Formula  Space group  Method  Result
NiCrO(AsO4)  C2/c  r2SCAN+U  max. atomic moment 2.44 μ_B; μ0M 0.13 T; ferromagnetic stabilization energy relative to the lowest competing magnetic order -14 meV per magnetic atom
LiSrAgTe2  P3m1  r2SCAN+rVV10  calculated smallest direct band-gap energy Eg,dir 1.87 eV
KScBr4  Pmmn  DFT-r2SCAN  volume per atom 33.8 Å³/atom
GdSc2B6  P6/mmm  DFT-r2SCAN  bulk modulus 181 GPa